According to r²SCAN, Mg2CdHg3S6 (space group Cm) has an electron effective mass of 0.12 m_e.
According to PBEsol, FeNi2 (space group I4/mmm) has an electronic density of states near the Fermi level (within about 0.4 eV) of 1.019 states/eV per atom, a spin polarisation near the Fermi level of -40.35 %, a Hill-averaged shear modulus G_H of 97.68 GPa, an E_VRH of 253.8 GPa, a single-crystal elastic constant C11 of 371.6 GPa and a single-crystal elastic constant C12 of 69.40 GPa.